At the r²SCAN+rVV10 level, the reaction Sn(THF)* + THF(g) → Sn(THF)2* at a top Sn atom (originally bonded to 6 F) on SnF4(001) (1.65 nm² cell) (remark: not checked against measurements; a state may be metastable) shows a ΔE of ligand uptake of -0.45 eV.

At the DD-PBE0 on HSE06 geometries level, a Br-on-O substitution (Br_O) in β-gallium oxide (charge +2, spin 1/2, on the O site with 3 Ga at a mean 1.91 Å, about C1 symmetry, nucleus: Ga with 6 O at 1.92 to 2.16 Å, 2.16 Å from the atom with the most spin) (remark: this charge is never the stable one) shows an e²qQ/h for ⁶⁹Ga of 23.5 MHz and a Voronoi spin population of the atom of -0.001 electrons.

According to r²SCAN+rVV10, antipolar o-HfO2 (Pbca) with 6.25% Gd cation substitution compensated by 1.56% vacancies on the O sublattice (epitaxially strained to the (001) plane of the polar phase at -2% biaxial strain, in its own lowest-energy orientation, single Hf30Gd2O63 SQS) has a unit-cell volume per cation site of 33.36 Å³ and an average in-plane stress (positive = tensile, negative = compressive) of -0.4 GPa.

According to HSE06 ΔSCF on r²SCAN+rVV10 geometries, a surface S atom (bonded to 2 H; accepting an H bond from S, donating an H bond to S; 2.2 Å above the adsorbate-free surface's top heavy atom) beside reacted HBr (split into Br (on Zn) and H (on S)) on zinc-blende ZnS(110), with one H2S for each top Zn, a third of them split into SH and H (coverage 0.82 per nm²) (remark: its lab check passed, but had no case like this; the surface is metastable, as it has a lower form; other products may be lower) has a binding energy Eb of the sulfur 2p3/2 level with respect to the vacuum level of the surface without adsorbates (calibrated to one measured line) of 168.29 eV and a XPS chemical shift of S 2p3/2 from the substrate component of 1.93 eV.

According to PW6B95-D3(BJ)//ωB97X-D3(BJ), an intermediate of the gas-phase ligand exchange Ni(EtCp)2 + AlCl3 → Ni(EtCp)Cl + Al(EtCp)Cl2 (triplet, both the breaking and the forming bonds present) (remark: not checked against measurements) has a H(298 K) − ΣH(free reactants, 298 K) of -67.1 kJ/mol.

According to DFT-r2SCAN, vacancy-mediated migration of Y in ruthenium monosilicide (RuSi) in Pm-3m, no. 221 (at a Si lattice site with a paired Si vacancy, rich limits bounded by the pure elements or by spontaneously forming vacancies, no competing compounds included) (remark: this method missed its lab check; diffusion in real samples may be far faster) has an Ea for diffusion, equilibrium cv, Ru-rich of 2.66 eV and an Ea for diffusion, equilibrium cv, Si-rich of 2.93 eV.

According to r²SCAN+rVV10, a (0001) slab in vacuum with 7 cation layers cleaved from bulk wurtzite AlN (space group P6_3mc) (2×2 cell, 3 OH⁻ on the positive face and 3 H⁺ on the negative face, 1 Ga substituting Al per 33 Å² cell, dopants in the outermost cation layer of the negative face) (remark: not checked against measurements) has a mean doping-induced bond-vector change in cation layer 7 from the positive polar face of 0.12 Å.

According to optB86b-vdW on r²SCAN geometries, a La-on-Si substitution (La_Si) in iridium monosilicide (IrSi) in Pnma, no. 62 (Δμi ≤ 0 and vacancy E_f ≥ 0 as the only bounds on the rich limits, no limits from other compounds) (remark: not checked against measurements; may not be converged with the cell's size) has a dissolution energy of La from bulk La (Ir-rich) of 1.40 eV and a dissolution energy of La from bulk La (Si-rich) of 2.70 eV.

At the PBEsol on HSE06 geometries level, a Cl–Ge defect pair (Cl_O–Ge_Zr) in monoclinic zirconia (charge 0, spin 1/2, on the O site with 3 Zr at a mean 2.09 Å, about C1 symmetry, nucleus: Cl with 1 Ge at 2.43 Å, 2 Zr at 2.44 to 2.53 Å and 2 O at 2.71 to 2.72 Å, part of the defect, 2.43 Å from the atom with the most spin) (remark: this charge is never the stable one) shows a ³⁵Cl quadrupole coupling constant of -13.1 MHz and a Voronoi spin population of the atom of 0.093 electrons.

According to ωB97X-D3(BJ), the TS for gas-phase activation of GeH4 by CuCl via oxidative addition to form CuH(GeH3)Cl (S = 1 pathway) has a bond-breaking Ge···H distance of 2.12 Å, a Mayer bond order of the breaking Ge–H bond of 0.15, a r_Cu–Ge (forming bond) of 3.03 Å, a Cu–Ge Mayer bond order (forming bond) of 0.26, a r_Cu–H (forming bond) of 1.52 Å and a Cu–H Mayer bond order (forming bond) of 0.82.

At the optB88-vdW//rev-vdW-DF2 level, SiF3CH3 adsorbed on Si-terminated ZrSi2(021) (axes c < a < b) (remark: the same calculation in rev-vdW-DF2 missed its lab check on binding energies) shows a harmonic free energy of adsorption at 10 Pa and 200 °C of 0.76 eV, a harmonic free energy of adsorption at 10 Pa and 300 °C of 0.98 eV and a harmonic free energy of adsorption at 10 Pa and 400 °C of 1.20 eV.

At the DD-PBE0 level, interstitial oxygen in low-density amorphous InGaZnO4 (5.53 g/cm³) (at a site where it rests at charge 0 as a peroxide ion, with O bonded to Zn at 2.00 Å, In at 2.16 Å, and O bonded to Zn at 2.06 Å, Zn at 2.11 Å, In at 2.28 Å) (remark: a learned potential made the glass; not checked against measurements, and a related check on crystals missed; a single hole may be bound too weakly; one site in one model; includes a lasting rearrangement of the glass) shows a charge-state transition level (-1/-2) under the CBM of 1.80 eV and a charge-state transition level (-1/-2) referenced to the VBM of 1.88 eV.

According to DFT-r2SCAN, Ni interstitial in a-Ni55W45 (optimized from starting points in the largest free-volume pockets, avg. over sites) (remark: not checked against measurements; a learned potential made the glass) has a formation energy in the Ni-rich limit (bulk Ni reference) of 0.20 eV.

According to HSE06 on r²SCAN geometries, an O atom (bonded to 3 Ga; 2.93 Å from the defect) at interstitial H (charge -1; as H on metal; nearest metals In at 1.7 Å, Ga at 2.3 Å, Ga at 2.7 Å, Ga at 2.9 Å and Ga at 3.0 Å) in amorphous In-Ga-O with In:Ga = 1:5 (remark: such values missed their lab check; a learned potential made the glass; usually not the lowest form at this charge; includes a lasting rearrangement of the glass) has a nuclear quadrupole coupling constant C_Q of ¹⁷O of 6.11 MHz.

At the harmonic transition-state theory on RPBE//rev-vdW-DF2 level, the reaction Ru(CH2CHCH2)2(cod)* → Ru(CH2CHCH2)(CH2CHCH)(cod)* + H* on Ru(0001) precovered with 10.1 H per nm² (1.59 nm² cell, cod: 1,5-cyclooctadiene) (remark: the search may have missed a lower arrangement of the layer; the barrier may be too low, as DFT didn't follow the whole path; any barrier to entering the layer is left out; may be too fast, as any rise to the separated fragments isn't counted) shows a log10 γ (reaction probability per gas-phase collision with the surface, no blocking by the layer, 300 °C) of -14.7.

According to ωB97M-V//ωB97X-D3(BJ), the gas-phase formation of MoO2F2 and HBr from MoO2BrF and HF by protonolysis (remark: this method missed its lab check on transition metals' reaction enthalpies) has a ΔrH(298 K) of -0.8 kJ/mol, a ΔGr at 1 bar and 100 °C of 0.5 kJ/mol, a ΔGr at 1 bar and 200 °C of 0.8 kJ/mol, a ΔGr at 1 bar and 300 °C of 1.2 kJ/mol and a ΔGr at 1 bar and 400 °C of 1.6 kJ/mol.

According to DFT-HSE06, a Ga–vacancy defect pair (Ga_Al–V_N) in 2H-aluminum nitride (charge +2, spin 1/2, about Cs symmetry, nucleus: Al with 4 N at 1.87 to 1.92 Å, 6.35 Å from the atom with the most spin, mean of 2 alike) has a Voronoi spin population of the atom of 0.003 electrons, a spin-up minus spin-down s occupation in the atom's PAW sphere of 0.001 electrons and an atomic p spin population ρp (PAW sphere) of 0.001 electrons.

At the DFT-r2SCAN level, an O atom (bonded to 2 In and 1 Ga; 3.41 Å from the defect) at an O vacancy holding one H (charge +1; as H on metal; the missing O was bonded to 3 In and 1 Ga; nearest metals In at 2.0 Å, In at 2.1 Å, Ga at 2.4 Å, In at 2.6 Å and In at 3.8 Å) in amorphous In-Ga-O with In:Ga = 1:1 (remark: not checked against measurements; a learned potential made the glass; without the cell's charged background, about 0.2 eV higher per unit of positive charge; with the core hole its sign may differ) shows an O 1s binding energy shift in the initial-state approximation, relative to the O mean in the pristine film of 0.10 eV and a ΔEB(O 1s, initial state) with respect to the same site in the defect-free cell of 0.00 eV.

At the PBEsol on HSE06 geometries level, a Li–S defect pair (Li_Zn–S_O) in wurtzite zinc oxide (charge 0, spin 1/2, about Cs symmetry, nucleus: Zn with 3 O at 1.94 to 1.95 Å and 1 S at 2.28 Å, 2.28 Å from the atom with the most spin, mean of 2 alike) (remark: this charge is never the stable one) shows a zinc-67 nuclear quadrupole coupling constant (NQCC) of 13.2 MHz and a Voronoi spin population of the atom of 0.015 electrons.

At the r²SCAN molecular dynamics level, the recoil ejection of Si(NH2) from the surface of amorphous Si2N2O with 1.7 NH2, 3.4 OH and 3.4 NH per 100 Å² (one trajectory at 0 K in a 1.18 nm² cell, Si(NH2) recoiling as a unit along the outward normal with 21.56 eV, having 2 Si-O and 1 Si-N bonds to the surface and its Si 2.33 Å under the highest atom) (remark: a learned potential made the glass) shows a magnetic moment summed over the atomic spheres of the Si(NH2) at 65.23 fs of 0.04 μB, a magnetic moment summed over the atomic spheres of the Si(NH2) at 80.94 fs of 0.14 μB and a magnetic moment summed over the atomic spheres of the Si(NH2) at 97.44 fs of 0.17 μB.

According to rev-vdW-DF2, substitutional Mg at the Co site of the coincident-site heterointerface between Si-terminated CoSi2(111) and a two-layer graphene stack (solute density one per 1.10 nm², 3:7 coincidence cell, 10.9° rotation, graphene strained by 0.1% and 0.1%) (remark: not checked against measurements; an idealized interface, with no sites tried inside the graphene; the solute relaxes over 1 Å off that site) has a segregation energy from its most stable form, off the lattice sites beside an empty Co site, in bulk CoSi2 (negative if bound) (most stable site) of -2.76 eV.

According to harmonic transition-state theory on RPBE//rev-vdW-DF2, IrH(CO)4* → IrH(CO)3* + CO* on NH-precovered Ir(111) (5.8 NH/nm²) (A = 1.03 nm²) (remark: the layer rearranges into a higher form than its reference, and a lower one may exist; an earlier saddle may be higher; may be too fast, as any rise to the separated fragments isn't counted) has a log10 γ (reaction probability per gas-phase collision with the surface, no blocking by the layer, 300 °C) of -0.4.

At the PBEsol on HSE06 geometries level, a Ca–Si defect pair (Ca_Y–Si_Y) in cubic yttrium oxide in Ia-3, no. 206 (charge -1, spin 1/2, on the Y site with 6 O at a mean 2.28 Å and the Y site with 6 O at a mean 2.28 Å, about C1 symmetry, nucleus: Y with 6 O at 2.22 to 2.68 Å, 3.89 Å from the atom with the most spin) (remark: this charge is never the stable one) shows a Voronoi spin population of the atom of 0.186 electrons.

According to LAK on r²SCAN geometries, a Zn atom (neighbours O at 1.98, 2.00, 2.17 and 2.18 Å; H at 1.67 Å; nearest metal Zn at 2.64 Å; 1.67 Å from the defect) at an O vacancy with one H 2.6 Å away (charge -1; as H on metal; the missing O was bonded to 3 In and 1 Zn; the metals nearest to the vacant site are In at 1.8 Å, Zn at 2.3 Å, In at 2.3 Å, In at 2.6 Å and Zn at 2.8 Å) in amorphous oxide with a metal composition of In:Ga:Zn = 2:1:3 (remark: such values missed their lab check; a learned potential made the glass; it may ionize in a larger cell; metals trap two of the electrons, and in HSE06 such forms are almost never as stable as charge +1) has a nuclear quadrupole coupling constant C_Q of ⁶⁷Zn of 12.0 MHz and a quadrupolar asymmetry parameter ηQ of 0.23.

At the DFT-HSE06 level, a Ge vacancy near the SiO2/relaxed Si0.25Ge0.75(001) interface (3.3 Å deep in Si0.25Ge0.75 from interface 2, site coordinated by 3 Ge and 1 Si) (remark: one site in one model) shows a total spin magnetization in charge state 0 of 0.00 μB and a smallest Ge-Ge interatomic distance across the vacant site (charge state 0) of 2.80 Å.

According to CCSD(T) with measured sublimation enthalpies, the reaction Pt(acac)2(g) + 3/2 SiH(CH3)3(g) → Pt(s) + 3/2 SiH3OC(CH3)(CHC(CH3)(O))(g) + 1/2 CH3C(CH2)OH(g) + 5/2 C2H4(g) + 1/2 HCHO(g) (acac: acetylacetonate) has a reaction enthalpy ΔH at T = 298 K of 2.54 eV.

According to ωB97X-D3(BJ), the prereaction complex for the ligand exchange MoBr4(g) + SiCl4(g) → MoBr3Cl(g) + SiBrCl3(g) (S = 1) has a Mo-Br bond length (bond that breaks during the reaction) of 2.36 Å, a MBO(Mo–Br) for the bond broken during the reaction of 1.15, a Si-Cl bond length (bond that breaks during the reaction) of 2.02 Å, a MBO(Si–Cl) for the bond broken during the reaction of 1.20, a r_Mo–Cl (bond formed during the reaction) of 3.63 Å and a Mayer bond order (MBO) of the Mo–Cl bond created during the reaction of 0.06.

According to DFT-r2SCAN, an O atom (bonded to 1 In, 1 Ga and 1 Zn; 3.22 Å from the defect) at interstitial H (charge -1; as H on metal; nearest metals Zn at 1.6 Å, Zn at 1.7 Å, Zn at 2.9 Å, Zn at 3.1 Å and Zn at 3.2 Å) in amorphous oxide with a metal composition of In:Ga:Zn = 1:3:6 (remark: not checked against measurements; a learned potential made the glass; usually not the lowest form at this charge; includes a lasting rearrangement of the glass; without the cell's charged background, about 0.2 eV higher per unit of positive charge; with the core hole its sign may differ) has an O 1s binding energy shift in the initial-state approximation, relative to the O mean in the pristine film of -0.23 eV and a ΔEB(O 1s, initial state) with respect to the same site in the defect-free cell of -0.27 eV.

According to DFT-HSE06, an O-on-As substitution (O_As) in cubic gallium arsenide (total spin moment of 1 μB in the 0 charge state and 0 μB in the -1 charge state) (remark: one charge is never the lowest (negative U)) has a total mass-weighted distortion ΔQ (0/-1) of 10.60 amu^½ Å and a largest shift in atomic position between the relaxed 0 and -1 charge states of 0.99 Å.

At the r²SCAN+rVV10 level, the reaction O-AlMeCl* + H2O2 → O-AlCl(OOH)* + CH4 (co-reactant's ligand exchange; following O-H* + AlMe2Cl → O-AlMeCl* + CH4; the grafted Al is bonded to one O and one OH of the surface) on α-cristobalite SiO2(101) with 4.9 single silanols per nm² (1.63 nm² cell) (remark: this method missed its lab check on barriers) shows an E(TS) − E(adsorbed reactants) of 1.07 eV, a TS energy relative to isolated reactants of 0.12 eV and a reverse activation energy relative to the adsorbed products of 1.87 eV.

At the HSE06 on r²SCAN geometries level, a Zn atom (bonded to 4 O; 3.58 Å from the defect) at interstitial H (charge -1; as a hydroxyl; nearest metals Zn at 2.5 Å, Zn at 2.5 Å, Zn at 2.8 Å, Zn at 2.9 Å and Ga at 3.0 Å) in amorphous Ga-Zn-O with Ga:Zn = 1:5 (remark: such values missed their lab check; a learned potential made the glass; metals trap two of the electrons, and in HSE06 such forms are almost never as stable as charge +1; includes a lasting rearrangement of the glass; the sign means little, as η is near 1) shows a nuclear quadrupole coupling constant C_Q of ⁶⁷Zn of -15.0 MHz.

According to LC-ωPBE-D3(BJ)/SMD//B3LYP-D4, the attack of HF2⁻, accompanied by NH4⁺, that cleaves the Si–Ge bond of SiH(GeH3)(OH)-GeH3 (a molecular model of SiGe) in water (associative mechanism, 3 additional explicit waters, preformed etchant complex at 1 mol/L) (remark: this method missed its lab check; the change with temperature is unreliable; ωB97M-V's barriers for Ge and SiGe are far above those from measured etch rates) has a decadic logarithm of the Eyring–Polanyi rate per bond in s⁻¹ at 80 °C with the pre-formed etchant complex at 1 mol dm⁻³ of 0.4.